## clean Pd(111) surface, Cl atom (in ClSi; bonded to Si) of reacted Si2Cl6 (split into Cl3Si (on Pd), 2 × Cl (on Pd) and ClSi (on Pd)), surface coverage 0.95 nm⁻²
r2SCAN ΔSCF on r2SCAN+rVV10 geometries results
remark: its lab check passed, but had no case like this; other products may be lower
Cl 2p3/2 binding energy (referenced to the Fermi level, calibrated to one measured line): 199.07 eV

## MgO (Fm-3m), Pb on Mg's site, charge +1, spin 1/2, about Oh symmetry, nucleus: Mg with 6 O at 2.03 to 2.11 Å, 4.27 Å from the atom with the most spin, mean of 6 alike
r2SCAN on HSE06 geometries results
²⁵Mg nuclear quadrupole coupling constant: -3.78 MHz
integrated spin magnetization in the atom's Voronoi volume: 0.007 electrons

## IrCl(CO)3 + SiH2Cl2 → IrH(SiHCl2)Cl(CO)3 (gas phase, oxidative addition)
PW6B95-D3(BJ)//ωB97X-D3(BJ) results
remark: the same calculation in ωB97M-V missed its lab check on transition metals' reaction enthalpies
H(products) − H(reactants) at 298 K: -59.1 kJ mol⁻¹

## Ga on Al's site near the interface of amorphous Al2O3 on amorphous In3GaZn2O8, 4.4 Å into the amorphous Al2O3 from interface 2, at a site bonded to 5 O, Fermi level at the VBM of amorphous In3GaZn2O8, against α-Ga and fcc Al
HSE results
remark: one site in one model; a hybrid's energy for a metal is a doubtful reference; not checked against measurements
formation energy of the 0 charge state: 2.96 eV

## free-standing ZrO2 slab (parent phase: monoclinic P21/c, orientation: (001), cation layers: 6), Sm-doped on Zr sites in a 2×1 cell, 2 Sm and 1 O vacancy per 54 Å² cell, bare, dopants in the outermost cation layer
r2SCAN on r2SCAN+rVV10 geometries results
remark: the same calculation in r2SCAN+rVV10 missed its lab check; the doped film is only metastable with the dopants in the middle; includes a rearrangement of a face with the dopants in the middle
energy of segregation from the centre of the film (negative if favourable): -0.500 eV per Sm

## cubic diamond (carbon), (Al_{C}–Be_{C}) defect complex, charge +1, spin 1, about C3v symmetry, nucleus: C with 4 C at 1.53 to 1.54 Å, 2.42 Å from the atom with the most spin, mean of 6 alike
PBEsol on HSE06 geometries results
carbon-13 contact hyperfine coupling: 5.24 MHz
dipolar ¹³C hyperfine coupling constant T (A∥ = a_iso + 2T): 2.06 MHz
integrated spin magnetization in the atom's Voronoi volume: 0.029 electrons

## bare α-Al2O3(0001), reaction SiH2(NHtBu)2 → SiH2(NHtBu)* + NHtBu* (dissociative adsorption), cell area 1.37 nm²
r2SCAN+rVV10 results
remark: this method missed its lab check on barriers
barrier height ΔE‡ referenced to the adsorbed reactant state: 0.72 eV
transition-state energy relative to the separated reactants: -2.51 eV

## SiH(CH3)3* decomposition to Si(CH3)3* and H* on the (110) face of molybdenum carrying 2.3 acetylacetonate groups per square nanometer, 1.75 nm² cell, acac: acetylacetonate
harmonic transition-state theory on RPBE//rev-vdW-DF2 results
remark: the layer has a lower arrangement that the search missed; may be too fast, as any rise to the separated fragments isn't counted
base-10 logarithm of the reaction probability per incident gas molecule at 300 °C, if not blocked by the layer: -21.3

## monoclinic IGZO (P2/m), (Al_{Zn}–v_{In}) defect complex, cation-ordered structure, In site coordinated by 6 O, average distance 2.19 Å, total magnetic moment 2 μB for q = 0 and 1 μB for q = -1
DD-r2SCAN results
remark: one charge is never the lowest (negative U); the same atoms are lower as another defect; the spin is unsure
(0/-) defect level above the top of the valence band: 1.44 eV
(0/-) defect level below the bottom of the conduction band: 2.64 eV

## α-quartz silicon dioxide (P3221), (Ga_{Si}–S_{O}) defect complex, charge +2, spin 1/2, about C1 symmetry, nucleus: O with 2 Si at 1.60 to 1.64 Å, 2.99 Å from the atom with the most spin
HSE results
¹⁷O Fermi contact term: -10.2 MHz
¹⁷O dipolar hyperfine coupling T (A∥ = a_iso + 2T): -2.04 MHz
quadrupolar coupling constant χ of oxygen-17: -5.71 MHz
η_EFG: 0.28
integrated spin magnetization in the atom's Voronoi volume: 0.013 electrons
local s-channel spin population (PAW-sphere projection): 0.001 electrons

## bilayer of GaSe-type GaInSe2 (Se-Ga-In-Se from the bottom) on ZrSe2 sliding from AbC AbbA to AbC BccB stacking, atomic planes listed from the bottom, A/B/C for anions, layers strained to share one in-plane unit cell
rev-vdW-DF2 results
remark: not checked against measurements
in-plane lattice parameter a: 3.834 angstrom
electrostatic potential step change (top − bottom, in vacuum): -30.0 mV
switchable 2D polarization (half the absolute change in out-of-plane dipole moment per unit area): 0.133 pC/m

## bare (100) face of TiN, surface Ti atom (bonded to H and 5 N; 0.1 Å above the adsorbate-free surface's top heavy atom) beside the adsorbed product of the step BH3 → BH2* + H*, surface coverage 0.86 nm⁻²
RPBE ΔSCF on r2SCAN+rVV10 geometries results
remark: its lab check passed, but had no case like this; the product may have lower forms
titanium 2p3/2 core-electron binding energy shift (ΔCEBE) from the same level in the substrate: 0.14 eV

## In-Ga-Zn oxide (amorphous, 1:4:1 metal atomic ratio), O atom (bonded to 1 In and 2 Ga at 1.81 to 2.08 Å), no defects, quench #5
r²SCAN results
remark: such values missed their lab check; a learned potential made the glass
electric quadrupole coupling constant C_Q of the O-17 nucleus: 5.15 MHz
quadrupolar asymmetry: 0.23

## amorphous In-Ga mixed oxide with a molar In-to-Ga ratio of 2:1, O atom (neighbours Ga at 1.90 Å (which has 5 O), Ga at 1.91 Å (4 O), In at 2.25 Å (6 O), In at 2.43 Å (6 O); 3.97 Å from the defect) at an O vacancy (charge +2; the missing O was bonded to 1 In and 2 Ga; nearest metals Ga at 2.1 Å, In at 2.4 Å, Ga at 2.6 Å, In at 3.3 Å and In at 3.3 Å), broadened by 1 eV, energy scale aligned to the experimental peak of ZnO
r2SCAN with half a core hole results
remark: not checked against measurements; a learned potential made the glass
peak absorption cross section at the oxygen K edge (1st peak out of 2): 1.08 Mb
peak absorption cross section at the oxygen K edge (2nd peak out of 2): 1.08 Mb

## bare Al(111), ordered monolayer of the carboxylic acid C13H23F3O2 (R-COOH → RCOO* + ½ H2, R = 12,12,12-trifluorododecyl), 4.84 molecules per nm², 1 per cell
rev-vdW-DF2 results
remark: this kind of calculation missed its lab check
height of the monolayer's topmost atom above that of the uncoated surface, excluding hydrogen atoms: 16.7 angstrom

## HfSiO4 (I41/amd), Mn on Hf's site, charge 0, spin 3/2, about C2v symmetry, nucleus: Mn with 6 O at 1.91 to 2.11 Å, part of the defect and with the most spin
DD-PBE0 on HSE06 geometries results
remark: not checked against measurements
nuclear quadrupole coupling constant of ⁵⁵Mn: -32.3 MHz

## amorphous In-Ga mixed oxide with a molar In-to-Ga ratio of 1:5, Ga atom (bonded to 5 O; 3.41 Å from the defect) at an O vacancy (charge 0; the missing O was bonded to 3 Ga; nearest metals Ga at 1.4 Å, Ga at 1.7 Å, Ga at 2.8 Å, Ga at 3.1 Å and Ga at 3.3 Å)
HSE06 on r2SCAN geometries results
remark: such values missed their lab check; a learned potential made the glass; includes a lasting rearrangement of the glass
NQCC C_Q for Ga-71: -13.1 MHz

## SiH2Cl2 adsorbed on the clean InAs(110) surface, non-dissociative adsorption, θ = 0.64 nm⁻²
r2SCAN+rVV10 results
remark: at best metastable, as a reacted form is lower in r2SCAN+rVV10
shortest Cl-In bond length between adsorbate and surface: 3.13 angstrom
largest change in d(Si–Cl) from the free to the adsorbed molecule: 0.017 angstrom
largest change in d(Si–H) from the free to the adsorbed molecule: -0.004 angstrom

## initially bare Cu(100), after adsorbing 1.0 F per nm², 1.01 nm² cell
r2SCAN+rVV10 results
remark: from a provisional projection
mean F-Cu ICOHP for added F bonded to 2 Cu: -1.51 eV
average covalent bond order ICOBI between F and Cu for newly added F bonded to 2 Cu: 0.16

## SiH3SiHSiH3 adsorbate on delta-Ni2Si(100) indexed with b < a < c, Ni termination, precovered with Si at 13.4 nm⁻², supercell area of 1.05 nm²
rev-vdW-DF2 results
remark: this method missed its lab check on clean surfaces; the surface itself rearranges
E_form using SiH4 gas and H2 gas as references: -1.21 eV

## cubic rhodium metal (Fm-3m), K diffusion via vacancies, substituting for Rh, as a complex with a vacant Rh site
r²SCAN results
remark: not checked against measurements
migration energy for three-dimensional diffusion: 1.94 eV
highest transition-state energy among the impurity hops, referenced to the ground-state impurity–vacancy complex: 0.03 eV
Eb(solute–vacancy), with Eb > 0 for attraction: 0.90 eV

## the reaction SiH2I2* → SiHI2* + H* on Ni/Si-terminated NiSi(111) precovered with 2.6 PF3 per nm², 1.16 nm² cell
rev-vdW-DF2 results
remark: this method missed its lab check on clean surfaces' barriers; the barrier may be too high, as the path starts above the reactants' lowest state; the layer rearranges into a higher form than its reference, and a lower one may exist; any barrier to entering the layer is left out
ETS relative to the gas-phase reactant: 0.14 eV

## zinc-blende ZnSe (F-43m), interstitial Pd
DD-RSH-CAM results
remark: a lower state may be missing; less sure for a partly filled d or f shell; this method missed its lab check
(+/0) defect level above the top of the valence band: 1.30 eV
(+/0) defect level below the bottom of the conduction band: 1.78 eV

## InAs (F-43m) with Al replacing 3.12% of the In atoms (5.6×10²⁰ cm⁻³), periodically repeated neutral impurities, r2SCAN+rVV10 lattice of the pure host
r²SCAN results
remark: not checked against measurements
average relative change in lattice parameter for an unconstrained cell: -0.231 %
solute lattice expansion coefficient (linear strain per solute number density): -4.16 Å³
calculated lattice-strain component of ΔEg upon doping: 0.038 eV